Relaxed structures from a DFT study of the etch step (*NH)(*O)Si(OH)2 + H2O(g) + H2O(g) → (*NH)Si(OH)3 + *OH + H2O(g) (H2O breaking the Si-O back bond, with a second H2O as the proton's relay; once the site has reacted with 1 H2O) on amorphous Si2N2O with 1.7 NH2, 3.4 OH and 3.4 NH per nm²

They can include metastable forms, forms that only their symmetry keeps from distorting, and reference structures, such as a clean host or a free molecule. Many lattices were held, and may come from another functional. Learned potentials proposed many of the starting structures, and made any amorphous part.

A slab (30 H, 38 N, 21 O and 35 Si atoms), relaxed in r2SCAN+rVV10 with the first 43 atoms held:
124
Lattice="10.922 0 0 0.0679 10.7905 0 0 0 27.5" pbc="T T F"
H 0.708 9.594 6
H 10.115 7.177 6.79
N 0.896 10.101 6.853
H 7.609 5.787 6.981
H 4.85 7.588 7.139
H 3.106 3.447 7.18
H 0.412 4.178 7.151
H 6.426 8.573 7.28
H 3.903 5.499 7.486
H 7.761 3.693 7.649
O 9.733 1.228 7.785
H 4.053 0.94 7.923
N 7.094 8.241 7.956
Si 10.594 10.637 7.956
N 2.712 3.195 8.079
Si 4.576 6.609 8.206
Si 7.427 6.565 8.23
Si 10.137 7.73 8.165
N 9.49 9.339 8.226
N 7.232 0.273 8.261
Si 1.631 9.395 8.302
H 3.095 9.39 8.338
N 7.762 3.069 8.437
Si 1.142 3.917 8.402
H 6.286 0.528 8.525
Si 8.35 1.501 8.583
N 0.922 7.84 8.628
Si 3.59 1.934 8.909
Si 7.85 9.495 8.861
N 6.018 6.035 9.082
N 8.939 6.819 9.06
N 0.775 10.541 9.269
N 3.588 7.161 9.469
O 0.424 2.97 9.571
N 1.164 5.246 9.554
Si 1.85 6.815 9.665
O 4.874 2.335 9.835
O 2.588 1.441 10.069
Si 8.107 3.356 10.133
N 8.503 1.684 10.305
N 9.365 4.446 10.44
Si 9.002 6.091 10.548
Si 0.161 4.258 10.594
Si 1.462 0.434 10.604
N 7.649 9.664 10.607
Si 6.163 5.468 10.729
N 6.684 3.832 10.958
Si 3.835 7.17 11.182
Si 7.756 0.547 11.256
Si 5.535 2.595 11.311
O 10.341 6.585 11.307
N 2.102 7.25 11.345
O 2.456 10.031 11.263
N 7.524 6.318 11.383
O 4.797 5.888 11.497
N 0.42 1.026 11.876
N 6.262 1.131 11.975
O 4.41 8.367 12.116
Si 1.816 8.777 12.064
N 0.143 9.1 12.072
O 4.556 3.422 12.303
N 0.432 3.99 12.331
Si 7.967 9.207 12.305
N 8.797 10.727 12.528
Si 10.437 7.636 12.561
Si 10.461 10.6 12.676
Si 0.867 2.375 12.855
Si 8.008 6.423 13.021
N 8.837 7.917 12.965
N 2.484 2.166 13.265
Si 5.937 0.165 13.436
N 6.641 9.32 13.39
Si 3.622 3.394 13.624
Si 10.744 5.082 13.632
Si 4.009 8.952 13.641
N 8.989 5.158 13.729
N 0.379 6.722 13.704
N 2.334 8.663 13.7
N 4.335 10.651 13.719
O 0.068 2.13 14.297
O 2.931 4.683 14.27
N 6.878 6.451 14.281
O 10.715 10.463 14.305
Si 3.289 1.098 14.362
O 6.635 0.942 14.708
Si 6.459 8.099 14.689
N 4.422 2.383 14.806
O 6.812 3.683 14.781
Si 1.451 7.616 14.766
Si 7.687 5.042 14.949
N 4.793 8.195 14.938
Si 0.395 0.817 15.234
N 0.473 4.536 15.201
Si 6.066 2.336 15.343
H 0.32 3.528 15.291
H 4.253 7.44 15.374
N 2.081 0.614 15.48
H 10.812 9.026 15.476
N 2.456 6.687 15.776
Si 2.234 4.979 15.921
O 0.558 8.445 15.865
H 10.833 4.956 15.95
O 7.425 8.473 15.958
H 3.853 3.409 16.09
H 7.612 9.411 16.074
H 2.368 10.629 16.099
O 10.506 0.886 16.632
N 8.075 5.225 16.59
O 3.419 4.071 16.671
H 2.366 7.073 16.719
H 8.543 6.063 16.912
N 6.352 2.268 17.012
H 8.279 4.417 17.162
H 0.062 1.184 17.41
O 1.29 4.982 17.366
H 6.272 1.38 17.485
H 4.725 4.735 17.545
H 6.067 3.028 17.622
H 6.161 5.373 17.574
O 5.431 5.079 18.143
H 1.829 5.225 18.131
H 4.146 6.224 18.702
O 3.258 6.628 18.798
H 3.263 7.066 19.653

A slab (30 H, 38 N, 21 O and 35 Si atoms), relaxed in r2SCAN+rVV10 with the first 43 atoms held:
124
Lattice="10.922 0 0 0.0679 10.7905 0 0 0 27.5" pbc="T T F"
H 0.708 9.594 6
H 10.115 7.177 6.79
N 0.896 10.101 6.853
H 7.609 5.787 6.981
H 4.85 7.588 7.139
H 3.106 3.447 7.18
H 0.412 4.178 7.151
H 6.426 8.573 7.28
H 3.903 5.499 7.486
H 7.761 3.693 7.649
O 9.733 1.228 7.785
H 4.053 0.94 7.923
N 7.094 8.241 7.956
Si 10.594 10.637 7.956
N 2.712 3.195 8.079
Si 4.576 6.609 8.206
Si 7.427 6.565 8.23
Si 10.137 7.73 8.165
N 9.49 9.339 8.226
N 7.232 0.273 8.261
Si 1.631 9.395 8.302
H 3.095 9.39 8.338
N 7.762 3.069 8.437
Si 1.142 3.917 8.402
H 6.286 0.528 8.525
Si 8.35 1.501 8.583
N 0.922 7.84 8.628
Si 3.59 1.934 8.909
Si 7.85 9.495 8.861
N 6.018 6.035 9.082
N 8.939 6.819 9.06
N 0.775 10.541 9.269
N 3.588 7.161 9.469
O 0.424 2.97 9.571
N 1.164 5.246 9.554
Si 1.85 6.815 9.665
O 4.874 2.335 9.835
O 2.588 1.441 10.069
Si 8.107 3.356 10.133
N 8.503 1.684 10.305
N 9.365 4.446 10.44
Si 9.002 6.091 10.548
Si 0.161 4.258 10.594
Si 1.463 0.434 10.615
N 7.652 9.662 10.608
Si 6.155 5.456 10.718
N 6.692 3.828 10.949
Si 3.826 7.154 11.198
Si 7.763 0.544 11.254
Si 5.563 2.568 11.294
O 10.329 6.612 11.305
N 2.091 7.249 11.347
O 2.439 10.026 11.298
N 7.507 6.329 11.359
O 4.793 5.874 11.488
N 0.435 1.042 11.902
N 6.275 1.112 11.971
Si 1.811 8.76 12.098
N 0.142 9.111 12.136
O 4.39 8.35 12.15
O 4.598 3.343 12.285
N 0.409 4.016 12.344
Si 7.954 9.224 12.311
N 8.798 10.732 12.53
Si 10.407 7.646 12.571
Si 10.459 10.627 12.702
Si 0.879 2.416 12.862
Si 7.961 6.444 12.993
N 8.806 7.926 12.967
N 2.485 2.277 13.283
Si 5.914 0.189 13.448
N 6.631 9.343 13.409
Si 3.674 3.504 13.601
Si 10.676 5.093 13.62
N 8.937 5.163 13.648
N 0.329 6.71 13.711
N 2.325 8.602 13.747
Si 3.986 8.967 13.664
N 4.304 10.679 13.717
O 3.279 4.93 14.095
O 0.072 2.191 14.307
N 6.852 6.459 14.279
O 10.665 10.543 14.345
Si 3.279 1.173 14.35
O 6.575 0.978 14.734
O 6.821 3.654 14.672
Si 6.455 8.12 14.691
Si 1.364 7.591 14.794
N 4.366 2.451 14.85
Si 7.678 5.007 14.875
N 4.784 8.225 14.975
Si 0.398 0.887 15.252
Si 6.001 2.395 15.336
H 0.132 3.533 15.29
N 0.139 4.566 15.32
N 2.072 0.617 15.437
H 4.23 5.216 15.429
H 4.288 7.438 15.387
H 10.844 9.177 15.355
O 0.466 8.512 15.81
H 10.193 4.808 15.855
N 2.127 6.573 15.94
H 5.536 5.821 16.043
O 7.416 8.441 15.978
H 2.355 10.577 15.981
H 3.139 3.448 16.073
H 7.6 9.371 16.146
O 4.792 5.259 16.277
Si 1.514 5.053 16.415
N 8.297 5.078 16.456
O 2.397 3.723 16.645
O 10.542 1.01 16.668
H 2.272 7.111 16.795
H 8.473 5.973 16.896
N 6.309 2.42 17.019
H 7.989 4.37 17.114
H 0.151 1.297 17.415
H 6.429 1.532 17.487
H 5.688 3.013 17.555
H 3.97 5.798 17.723
O 0.651 5.208 17.799
H 1.232 5.438 18.535
O 3.418 6.125 18.476
H 3.937 5.952 19.265

A slab (30 H, 38 N, 21 O and 35 Si atoms), relaxed in r2SCAN+rVV10 with the first 43 atoms held:
124
Lattice="10.922 0 0 0.0679 10.7905 0 0 0 27.5" pbc="T T F"
H 0.708 9.594 6
H 10.115 7.177 6.79
N 0.896 10.101 6.853
H 7.609 5.787 6.981
H 4.85 7.588 7.139
H 3.106 3.447 7.18
H 0.412 4.178 7.151
H 6.426 8.573 7.28
H 3.903 5.499 7.486
H 7.761 3.693 7.649
O 9.733 1.228 7.785
H 4.053 0.94 7.923
N 7.094 8.241 7.956
Si 10.594 10.637 7.956
N 2.712 3.195 8.079
Si 4.576 6.609 8.206
Si 7.427 6.565 8.23
Si 10.137 7.73 8.165
N 9.49 9.339 8.226
N 7.232 0.273 8.261
Si 1.631 9.395 8.302
H 3.095 9.39 8.338
N 7.762 3.069 8.437
Si 1.142 3.917 8.402
H 6.286 0.528 8.525
Si 8.35 1.501 8.583
N 0.922 7.84 8.628
Si 3.59 1.934 8.909
Si 7.85 9.495 8.861
N 6.018 6.035 9.082
N 8.939 6.819 9.06
N 0.775 10.541 9.269
N 3.588 7.161 9.469
O 0.424 2.97 9.571
N 1.164 5.246 9.554
Si 1.85 6.815 9.665
O 4.874 2.335 9.835
O 2.588 1.441 10.069
Si 8.107 3.356 10.133
N 8.503 1.684 10.305
N 9.365 4.446 10.44
Si 9.002 6.091 10.548
Si 0.161 4.258 10.594
Si 1.463 0.433 10.615
N 7.652 9.662 10.608
Si 6.155 5.455 10.718
N 6.692 3.828 10.949
Si 3.826 7.154 11.198
Si 7.763 0.544 11.254
Si 5.563 2.568 11.294
O 10.33 6.612 11.304
N 2.091 7.249 11.347
O 2.439 10.026 11.298
N 7.507 6.329 11.358
O 4.792 5.873 11.486
N 0.436 1.043 11.902
N 6.275 1.11 11.97
O 4.388 8.352 12.15
Si 1.811 8.76 12.097
N 0.142 9.111 12.135
O 4.6 3.341 12.289
N 0.409 4.017 12.344
Si 7.954 9.224 12.311
N 8.799 10.732 12.53
Si 10.406 7.647 12.57
Si 10.46 10.627 12.702
Si 0.88 2.416 12.863
Si 7.96 6.444 12.992
N 8.806 7.926 12.967
N 2.485 2.279 13.288
Si 5.914 0.188 13.447
N 6.631 9.342 13.41
Si 3.677 3.504 13.606
Si 10.675 5.093 13.62
N 8.936 5.163 13.647
N 0.328 6.71 13.71
N 2.324 8.602 13.747
Si 3.984 8.967 13.665
N 4.303 10.678 13.717
O 3.29 4.932 14.101
O 0.071 2.19 14.307
N 6.851 6.459 14.278
O 10.667 10.541 14.343
Si 3.279 1.173 14.354
O 6.576 0.977 14.733
O 6.819 3.654 14.669
Si 6.454 8.119 14.691
Si 1.362 7.592 14.794
N 4.367 2.449 14.855
Si 7.676 5.006 14.873
N 4.782 8.223 14.974
Si 0.397 0.886 15.253
Si 6.003 2.394 15.336
H 0.132 3.533 15.288
N 0.138 4.566 15.319
N 2.072 0.618 15.44
H 4.238 5.217 15.437
H 4.288 7.434 15.384
H 10.845 9.178 15.355
O 0.465 8.512 15.81
H 10.191 4.805 15.852
N 2.124 6.574 15.941
O 7.414 8.441 15.978
H 2.356 10.585 15.993
H 3.131 3.451 16.082
H 5.538 5.817 16.074
H 7.597 9.371 16.146
O 4.788 5.256 16.292
Si 1.509 5.056 16.419
N 8.29 5.073 16.456
O 10.538 1.007 16.667
O 2.389 3.725 16.653
H 2.258 7.115 16.797
H 8.471 5.964 16.902
N 6.32 2.419 17.018
H 7.986 4.36 17.109
H 0.144 1.294 17.417
H 6.433 1.531 17.486
H 5.702 3.016 17.554
H 3.95 5.795 17.722
O 0.633 5.215 17.796
H 1.203 5.468 18.532
O 3.401 6.116 18.479
H 3.863 5.818 19.267

A slab (30 H, 38 N, 21 O and 35 Si atoms), relaxed in r2SCAN+rVV10 with the first 43 atoms held:
124
Lattice="10.922 0 0 0.0679 10.7905 0 0 0 27.5" pbc="T T F"
H 0.708 9.594 6
H 10.115 7.177 6.79
N 0.896 10.101 6.853
H 7.609 5.787 6.981
H 4.85 7.588 7.139
H 3.106 3.447 7.18
H 0.412 4.178 7.151
H 6.426 8.573 7.28
H 3.903 5.499 7.486
H 7.761 3.693 7.649
O 9.733 1.228 7.785
H 4.053 0.94 7.923
N 7.094 8.241 7.956
Si 10.594 10.637 7.956
N 2.712 3.195 8.079
Si 4.576 6.609 8.206
Si 7.427 6.565 8.23
Si 10.137 7.73 8.165
N 9.49 9.339 8.226
N 7.232 0.273 8.261
Si 1.631 9.395 8.302
H 3.095 9.39 8.338
N 7.762 3.069 8.437
Si 1.142 3.917 8.402
H 6.286 0.528 8.525
Si 8.35 1.501 8.583
N 0.922 7.84 8.628
Si 3.59 1.934 8.909
Si 7.85 9.495 8.861
N 6.018 6.035 9.082
N 8.939 6.819 9.06
N 0.775 10.541 9.269
N 3.588 7.161 9.469
O 0.424 2.97 9.571
N 1.164 5.246 9.554
Si 1.85 6.815 9.665
O 4.874 2.335 9.835
O 2.588 1.441 10.069
Si 8.107 3.356 10.133
N 8.503 1.684 10.305
N 9.365 4.446 10.44
Si 9.002 6.091 10.548
Si 0.161 4.258 10.594
Si 1.462 0.434 10.619
N 7.66 9.663 10.608
Si 6.158 5.456 10.716
N 6.692 3.826 10.949
Si 3.828 7.156 11.194
Si 7.773 0.541 11.256
Si 5.577 2.556 11.284
O 10.331 6.621 11.288
N 2.093 7.244 11.347
O 2.441 10.023 11.297
N 7.508 6.324 11.359
O 4.796 5.875 11.482
N 0.452 1.04 11.921
N 6.273 1.099 11.957
Si 1.805 8.756 12.09
N 0.139 9.109 12.127
O 4.382 8.354 12.153
O 4.611 3.308 12.292
Si 7.957 9.226 12.309
N 0.393 4.018 12.358
N 8.808 10.733 12.533
Si 10.397 7.644 12.558
Si 10.469 10.621 12.719
Si 0.865 2.423 12.889
Si 7.951 6.442 12.999
N 8.8 7.925 12.963
N 2.474 2.295 13.347
Si 5.909 0.192 13.441
N 6.627 9.356 13.395
Si 3.722 3.438 13.618
Si 10.641 5.075 13.674
N 8.896 5.166 13.693
N 0.3 6.707 13.702
N 2.312 8.592 13.743
Si 3.972 8.964 13.669
O 3.423 4.993 13.812
N 4.3 10.674 13.763
O 0.047 2.174 14.313
N 6.823 6.492 14.264
Si 3.266 1.168 14.412
O 10.682 10.502 14.362
H 3.018 5.41 14.616
O 6.589 0.993 14.703
O 6.765 3.696 14.749
Si 6.45 8.142 14.681
Si 1.357 7.553 14.769
N 4.375 2.449 14.889
Si 7.608 5.063 14.922
N 4.763 8.169 14.961
H 4.429 7.216 15.085
Si 0.376 0.882 15.262
N 0.139 4.629 15.348
Si 6.019 2.379 15.376
H 0.165 3.614 15.429
N 2.053 0.597 15.472
H 10.878 9.097 15.475
N 2.234 6.427 15.737
H 10.217 4.911 15.86
O 0.53 8.425 15.879
O 7.382 8.542 15.966
H 7.685 9.456 15.983
H 2.309 10.52 15.967
H 2.916 6.93 16.302
O 2.047 3.614 16.585
N 8.036 5.227 16.555
O 10.506 0.969 16.674
H 2.988 3.431 16.701
Si 1.56 5.19 16.786
H 8.574 6.012 16.897
N 6.381 2.278 17.032
H 8.148 4.397 17.124
O 5.097 4.889 17.113
H 5.912 5.401 17.211
H 0.083 1.356 17.398
H 6.489 1.373 17.463
H 4.361 5.375 17.536
H 5.92 2.947 17.636
O 0.173 5.434 17.685
O 2.671 5.634 18.054
H 0.373 5.928 18.485
H 2.642 5.027 18.799

A slab (30 H, 38 N, 21 O and 35 Si atoms), relaxed in r2SCAN+rVV10 with the first 43 atoms held:
124
Lattice="10.922 0 0 0.0679 10.7905 0 0 0 27.5" pbc="T T F"
H 0.708 9.594 6
H 10.115 7.177 6.79
N 0.896 10.101 6.853
H 7.609 5.787 6.981
H 4.85 7.588 7.139
H 3.106 3.447 7.18
H 0.412 4.178 7.151
H 6.426 8.573 7.28
H 3.903 5.499 7.486
H 7.761 3.693 7.649
O 9.733 1.228 7.785
H 4.053 0.94 7.923
N 7.094 8.241 7.956
Si 10.594 10.637 7.956
N 2.712 3.195 8.079
Si 4.576 6.609 8.206
Si 7.427 6.565 8.23
Si 10.137 7.73 8.165
N 9.49 9.339 8.226
N 7.232 0.273 8.261
Si 1.631 9.395 8.302
H 3.095 9.39 8.338
N 7.762 3.069 8.437
Si 1.142 3.917 8.402
H 6.286 0.528 8.525
Si 8.35 1.501 8.583
N 0.922 7.84 8.628
Si 3.59 1.934 8.909
Si 7.85 9.495 8.861
N 6.018 6.035 9.082
N 8.939 6.819 9.06
N 0.775 10.541 9.269
N 3.588 7.161 9.469
O 0.424 2.97 9.571
N 1.164 5.246 9.554
Si 1.85 6.815 9.665
O 4.874 2.335 9.835
O 2.588 1.441 10.069
Si 8.107 3.356 10.133
N 8.503 1.684 10.305
N 9.365 4.446 10.44
Si 9.002 6.091 10.548
Si 0.161 4.258 10.594
Si 1.463 0.429 10.613
N 7.664 9.665 10.61
Si 6.159 5.463 10.719
N 6.692 3.832 10.95
Si 3.836 7.157 11.185
Si 7.78 0.542 11.263
Si 5.572 2.571 11.283
O 10.33 6.604 11.312
N 2.1 7.232 11.349
O 2.442 10.007 11.269
N 7.506 6.336 11.357
O 4.788 5.866 11.488
N 0.446 1.012 11.91
N 6.282 1.122 11.968
O 4.419 8.343 12.133
Si 1.809 8.751 12.074
N 0.145 9.08 12.152
O 4.577 3.366 12.256
N 0.386 4.006 12.348
Si 7.969 9.215 12.311
N 8.812 10.726 12.54
Si 10.42 7.607 12.603
Si 10.473 10.599 12.73
Si 0.834 2.407 12.871
Si 7.945 6.446 13.003
N 8.815 7.917 12.98
N 2.451 2.275 13.307
Si 5.91 0.18 13.428
N 6.625 9.34 13.383
Si 3.705 3.383 13.59
Si 4.007 8.971 13.639
Si 10.623 5.025 13.698
N 8.885 5.163 13.673
N 0.348 6.659 13.746
N 2.352 8.589 13.705
N 4.291 10.683 13.674
O 3.377 4.866 14.146
O 10.928 2.153 14.271
N 6.82 6.482 14.268
Si 3.244 1.13 14.358
O 10.687 10.481 14.377
O 6.752 3.667 14.637
O 6.592 0.956 14.719
Si 6.455 8.128 14.687
N 4.383 2.379 14.813
Si 1.467 7.539 14.754
Si 7.62 5.022 14.907
N 4.803 8.301 14.983
Si 0.348 0.901 15.266
Si 6.003 2.377 15.289
N 0.052 4.493 15.326
N 2.038 0.624 15.446
H 0.111 9.148 15.385
H 4.293 7.614 15.528
H 10.364 3.734 15.614
Si 3.227 5.122 15.771
N 2.435 6.631 15.837
O 0.624 8.449 15.841
H 10.739 5.286 15.926
O 7.431 8.557 15.946
H 1.414 4.04 16.02
H 7.518 9.513 16.05
H 2.314 10.642 16.071
O 2.332 3.952 16.468
N 8.133 4.974 16.512
O 4.652 5.221 16.544
O 10.535 1.022 16.689
H 2.271 6.959 16.785
H 5.04 4.386 16.869
H 8.719 5.737 16.868
H 10.329 7.703 16.919
N 6.114 2.558 16.997
H 8.803 7.764 16.96
H 7.422 4.738 17.193
O 9.557 7.285 17.346
H 0.195 1.401 17.396
H 7.047 2.544 17.394
H 5.515 1.95 17.544
H 1.883 2.783 17.707
O 1.419 2.173 18.323
H 1.103 2.736 19.036

A slab (30 H, 38 N, 21 O and 35 Si atoms), relaxed in r2SCAN+rVV10 with the first 43 atoms held:
124
Lattice="10.922 0 0 0.0679 10.7905 0 0 0 27.5" pbc="T T F"
H 0.708 9.594 6
H 10.115 7.177 6.79
N 0.896 10.101 6.853
H 7.609 5.787 6.981
H 4.85 7.588 7.139
H 3.106 3.447 7.18
H 0.412 4.178 7.151
H 6.426 8.573 7.28
H 3.903 5.499 7.486
H 7.761 3.693 7.649
O 9.733 1.228 7.785
H 4.053 0.94 7.923
N 7.094 8.241 7.956
Si 10.594 10.637 7.956
N 2.712 3.195 8.079
Si 4.576 6.609 8.206
Si 7.427 6.565 8.23
Si 10.137 7.73 8.165
N 9.49 9.339 8.226
N 7.232 0.273 8.261
Si 1.631 9.395 8.302
H 3.095 9.39 8.338
N 7.762 3.069 8.437
Si 1.142 3.917 8.402
H 6.286 0.528 8.525
Si 8.35 1.501 8.583
N 0.922 7.84 8.628
Si 3.59 1.934 8.909
Si 7.85 9.495 8.861
N 6.018 6.035 9.082
N 8.939 6.819 9.06
N 0.775 10.541 9.269
N 3.588 7.161 9.469
O 0.424 2.97 9.571
N 1.164 5.246 9.554
Si 1.85 6.815 9.665
O 4.874 2.335 9.835
O 2.588 1.441 10.069
Si 8.107 3.356 10.133
N 8.503 1.684 10.305
N 9.365 4.446 10.44
Si 9.002 6.091 10.548
Si 0.161 4.258 10.594
Si 1.464 0.427 10.615
N 7.663 9.668 10.613
Si 6.156 5.46 10.714
N 6.692 3.832 10.949
Si 3.833 7.157 11.188
Si 7.781 0.544 11.266
Si 5.575 2.569 11.284
N 7.501 6.338 11.339
O 10.329 6.601 11.314
O 2.439 10.003 11.272
N 2.099 7.232 11.351
O 4.786 5.865 11.483
N 0.452 1.012 11.915
N 6.286 1.125 11.977
O 4.411 8.339 12.145
Si 1.804 8.749 12.082
N 0.139 9.079 12.147
O 4.59 3.375 12.261
Si 7.966 9.22 12.317
N 0.378 4.003 12.351
N 8.814 10.729 12.543
Si 10.412 7.608 12.604
Si 10.476 10.597 12.733
Si 0.842 2.407 12.873
Si 7.927 6.447 12.981
N 8.805 7.914 12.974
N 2.462 2.287 13.306
Si 5.919 0.186 13.445
N 6.63 9.344 13.399
Si 3.717 3.396 13.593
Si 3.998 8.972 13.647
Si 10.602 5.031 13.687
N 8.865 5.172 13.664
N 0.336 6.659 13.748
N 2.336 8.597 13.721
N 4.294 10.685 13.669
O 3.388 4.877 14.149
N 6.772 6.471 14.215
Si 3.26 1.137 14.343
O 0.036 2.143 14.285
O 10.698 10.47 14.376
O 6.593 0.962 14.736
Si 6.446 8.117 14.687
N 4.392 2.39 14.813
O 6.838 3.641 14.757
Si 1.439 7.544 14.776
Si 7.598 5.069 14.907
N 4.798 8.314 14.993
Si 0.363 0.876 15.263
Si 6.002 2.365 15.349
N 10.927 4.48 15.317
N 2.064 0.59 15.445
H 10.373 3.662 15.544
H 4.283 7.637 15.547
H 10.875 9.013 15.516
Si 3.214 5.127 15.774
N 2.439 6.642 15.84
H 2.287 10.456 15.847
H 10.585 5.229 15.921
O 0.59 8.389 15.897
H 1.356 4.089 15.962
O 7.449 8.396 15.954
H 7.525 9.316 16.228
O 2.275 3.96 16.426
N 8.097 5.278 16.521
O 4.622 5.198 16.577
O 10.542 1.019 16.682
H 8.194 6.248 16.807
H 2.247 6.952 16.788
H 5.014 4.362 16.898
N 6.024 2.52 17.053
H 3.103 1.135 17.176
H 7.559 4.774 17.215
H 0.127 1.487 17.382
H 5.28 2.005 17.537
H 6.904 2.384 17.534
H 1.65 3.127 17.758
O 3.614 1.12 18.003
O 1.155 2.547 18.392
H 2.988 1.504 18.631
H 0.673 3.146 18.969

A slab (30 H, 38 N, 21 O and 35 Si atoms), relaxed in r2SCAN+rVV10 with the first 43 atoms held:
124
Lattice="10.922 0 0 0.0679 10.7905 0 0 0 27.5" pbc="T T F"
H 0.708 9.594 6
H 10.115 7.177 6.79
N 0.896 10.101 6.853
H 7.609 5.787 6.981
H 4.85 7.588 7.139
H 3.106 3.447 7.18
H 0.412 4.178 7.151
H 6.426 8.573 7.28
H 3.903 5.499 7.486
H 7.761 3.693 7.649
O 9.733 1.228 7.785
H 4.053 0.94 7.923
N 7.094 8.241 7.956
Si 10.594 10.637 7.956
N 2.712 3.195 8.079
Si 4.576 6.609 8.206
Si 7.427 6.565 8.23
Si 10.137 7.73 8.165
N 9.49 9.339 8.226
N 7.232 0.273 8.261
Si 1.631 9.395 8.302
H 3.095 9.39 8.338
N 7.762 3.069 8.437
Si 1.142 3.917 8.402
H 6.286 0.528 8.525
Si 8.35 1.501 8.583
N 0.922 7.84 8.628
Si 3.59 1.934 8.909
Si 7.85 9.495 8.861
N 6.018 6.035 9.082
N 8.939 6.819 9.06
N 0.775 10.541 9.269
N 3.588 7.161 9.469
O 0.424 2.97 9.571
N 1.164 5.246 9.554
Si 1.85 6.815 9.665
O 4.874 2.335 9.835
O 2.588 1.441 10.069
Si 8.107 3.356 10.133
N 8.503 1.684 10.305
N 9.365 4.446 10.44
Si 9.002 6.091 10.548
Si 0.161 4.258 10.594
Si 1.466 0.425 10.614
N 7.659 9.666 10.609
Si 6.156 5.459 10.714
N 6.691 3.831 10.949
Si 3.834 7.153 11.188
Si 7.776 0.543 11.261
Si 5.573 2.568 11.286
N 7.502 6.338 11.34
O 10.33 6.598 11.314
O 2.443 10.001 11.268
N 2.1 7.23 11.352
O 4.783 5.859 11.482
N 0.457 1.011 11.916
N 6.284 1.122 11.972
O 4.414 8.335 12.144
Si 1.805 8.748 12.078
N 0.14 9.076 12.135
O 4.592 3.362 12.277
Si 7.964 9.219 12.313
N 0.377 4.002 12.354
N 8.812 10.729 12.534
Si 10.413 7.607 12.601
Si 10.472 10.593 12.719
Si 0.841 2.407 12.878
Si 7.93 6.448 12.981
N 8.807 7.916 12.97
N 2.458 2.29 13.326
Si 5.917 0.187 13.44
N 6.629 9.346 13.394
Si 3.719 3.393 13.611
Si 4.001 8.973 13.644
Si 10.605 5.031 13.697
N 8.866 5.176 13.669
N 2.338 8.6 13.717
N 4.292 10.687 13.665
N 0.336 6.663 13.75
O 3.396 4.878 14.157
N 6.77 6.476 14.209
O 0.023 2.131 14.284
Si 3.26 1.132 14.352
O 10.68 10.453 14.363
O 6.588 0.964 14.73
O 6.819 3.649 14.737
Si 6.448 8.12 14.684
N 4.386 2.384 14.839
Si 1.443 7.547 14.774
Si 7.59 5.071 14.905
N 4.8 8.323 14.995
Si 0.348 0.855 15.246
N 10.947 4.48 15.321
N 2.051 0.552 15.43
Si 6.007 2.368 15.354
H 4.285 7.646 15.549
H 10.852 8.988 15.522
H 10.398 3.661 15.56
Si 3.236 5.148 15.781
N 2.452 6.66 15.839
H 2.26 10.387 15.758
H 10.613 5.227 15.931
O 0.599 8.397 15.898
O 7.456 8.407 15.945
H 1.398 4.092 16.043
H 7.55 9.332 16.199
O 2.317 4.001 16.482
N 8.09 5.275 16.516
O 4.661 5.229 16.553
O 10.55 1.002 16.682
H 8.244 6.241 16.788
H 2.225 6.94 16.789
H 5.041 4.397 16.899
N 6.112 2.544 17.049
H 2.235 1.331 17.201
H 7.53 4.816 17.223
H 0.229 1.282 17.4
H 7.046 2.56 17.444
H 5.525 1.961 17.653
H 2.124 2.734 17.723
O 1.989 1.808 18.022
H 3.521 1.363 18.84
O 4.46 1.143 19.021
H 4.452 0.269 19.418
